compound & symmetry & case & method & remark & result \\
\hline
4H-SiC & P63mc & C on Si's site next to interstitial O, in its lowest form at each charge & DFT (r2SCAN) & not checked against measurements & P_min (q = 0), lowest principal value of the elastic dipole tensor Pij (P > 0 for expansion) -12.1 eV; P2 (q = 0), elastic dipole tensor eigenvalue with P1 ≤ P2 ≤ P3 (positive for expansion) -6.1 eV; P1 in the 0 charge state (elastic dipole principal values ordered P1 ≥ P2 ≥ P3, positive for dilatation of the crystal) 15.8 eV \\
beta-Si3N4 & P63/m & Si on N's site next to interstitial O, in its lowest form at each charge & DD-r2SCAN & not checked against measurements & lowest principal value of the defect elastic dipole, q = -3, Fermi energy at the valence-band maximum (expansion positive) -3.5 eV; middle of the three eigenvalues of the elastic dipole P, charge state q = -3, Fermi level pinned at the VBM, P > 0 for expansion 25.9 eV; maximum eigenvalue of the elastic dipole tensor Pij for q = -3 and EF = E_VBM (positive = expansive) 30.3 eV \\
GaAs & - & interstitial tin, ground-state configuration along the migration path & DFT-PBEsol & a rival form or path lies close; the same calculation in r2SCAN missed its lab check & lowest principal value of the defect elastic dipole, q = +2, Fermi energy at the valence-band maximum (expansion positive) 14.4 eV; middle of the three eigenvalues of the elastic dipole P, charge state q = +2, Fermi level pinned at the VBM, P > 0 for expansion 14.4 eV; maximum eigenvalue of the elastic dipole tensor Pij for q = +2 and EF = E_VBM (positive = expansive) 15.0 eV \\
MgO & - & osmium replacing magnesium, ground-state configuration in each charge state & hybrid DFT (HSE06) & the supercell may bias an open shell's anisotropy; not checked against measurements & lowest principal value of the defect elastic dipole, q = +1, Fermi energy at the valence-band maximum (expansion positive) 1.9 eV; middle of the three eigenvalues of the elastic dipole P, charge state q = +1, Fermi level pinned at the VBM, P > 0 for expansion 1.9 eV; maximum eigenvalue of the elastic dipole tensor Pij for q = +1 and EF = E_VBM (positive = expansive) 3.3 eV \\